{"compound": "SrF2(111)", "system": "reaction Sr* + 2 F* + Zn(C2H5)2(g) → Sr vacancy + SrF(C2H5)(g) + ZnF(C2H5)(g) at a top Sr atom (originally bonded to 7 F), 1.29 nm² cell", "method": "ωB97M-V//r2SCAN+rVV10", "remark": "r2SCAN+rVV10 missed its lab check on which materials etch", "overall reaction energy per atom removed [eV]": 8.49}
{"compound": "one Sr atom on free-standing pristine monolayer 1T-TiS2", "method": "HSE06+rVV10 on r2SCAN+rVV10 geometries", "remark": "not checked against measurements", "barrier to pass through the sheet from where it lands [eV]": 4.92}
{"compound": "reaction Ir(Me-amd)(CO)2* → Ir(CH3NC(CH3)NCH2)(CO)2* + H* on Ir(111)", "system": "Me-amd: N,N'-dimethylacetamidinate", "method": "RPBE//rev-vdW-DF2", "remark": "the barrier may be too low, as DFT didn't follow the whole path", "activation barrier from the adsorbed reactant [eV]": 1.27, "energy of the transition state relative to the gas-phase reactant [eV]": -0.19}
{"compound": "C54 titanium digermanide", "space_group": "Fddd", "system": "(111) top surface, current along [1-10], single crystal with fully diffuse surfaces, with a the shortest axis and c the longest", "method": "r2SCAN + a Boltzmann size-effect model", "remark": "not checked against measurements; its bulk resistivity comes from a calculation that missed its lab check", "thin-film resistivity at 295 K (5 nm thick) [μΩ cm]": 28.1, "thin-film resistivity at 295 K (10 nm thick) [μΩ cm]": 21.4, "thin-film resistivity at 295 K (20 nm thick) [μΩ cm]": 17.7}
{"compound": "melt-quenched amorphous InGaZnO4 (quench rate 3 K/ps)", "system": "In atom (neighbours O at 2.10, 2.11, 2.16, 2.19 and 2.25 Å; nearest metal Zn at 3.18 Å; 3.46 Å from the defect) at an O vacancy (charge +1; the missing O was bonded to 3 Ga; nearest metals Ga at 1.9 Å, Ga at 1.9 Å, Ga at 2.2 Å, Ga at 2.9 Å and Zn at 3.4 Å)", "method": "HSE06 on r2SCAN geometries", "remark": "not checked against measurements; a learned potential made the glass; this method's Ga and In couplings were 30 to 70% too small in two measured radicals; the isotropic part lacks core polarization; this form is never the stable one in HSE06", "isotropic ¹¹⁵In hyperfine coupling [MHz]": -25.2, "principal ¹¹⁵In hyperfine value (smallest in size) [MHz]": -24.7, "principal ¹¹⁵In hyperfine value (middle in size) [MHz]": -25.0, "principal ¹¹⁵In hyperfine value (largest in size) [MHz]": -25.9}
{"compound": "gas-phase dissociation SiEtF⁻ → SiEt + F⁻", "method": "ωB97M-V//ωB97X-D3(BJ)", "remark": "not checked against measurements", "dissociation energy at 0 K [eV]": 3.38}
{"compound": "the gas-phase dissociative electron attachment e⁻ + HfCl3(acac) → HfCl3 + acac⁻", "system": "acac: acetylacetonato", "method": "B2GP-PLYP-D3(BJ)//ωB97X-D3(BJ)", "remark": "not checked against measurements", "thermochemical threshold energy at 0 K [eV]": 2.99}
{"compound": "clean (111) facet of Cu2O", "system": "ordered monolayer of the sulfonic acid C10H5F17O3S (R-SO3H → RSO3* + H*, R = 1H,1H,2H,2H-perfluorodecyl, H* on a surface anion), 2.15 molecules per nm², 2 per cell", "method": "rev-vdW-DF2", "remark": "this kind of calculation missed its lab check; such changes were mostly too negative; a non-stoichiometric surface may be more stable; includes a rearrangement of the surface", "change in work function on coating (the step in the vacuum level, with no band bending) [eV]": -0.02}